Q: What does WC give for Si$_5$GeP$_8$ [Cc] (remark: doubtful: it includes the strain energy of another functional's geometry)?
A: The enthalpy of mixing ΔH$_{mix}$ from the P31c end members Si$_3$P$_4$ and Ge$_3$P$_4$ is 2.571 meV per atom.

Q: What does HSE06 hybrid DFT give for Si$_7$Ge$_5$P$_{16}$ [P1] (remark: doubtful: it includes the strain energy of another functional's geometry)?
A: The enthalpy of mixing ΔH$_{mix}$ from the P31c end members Si$_3$P$_4$ and Ge$_3$P$_4$ is 1.936 meV per atom.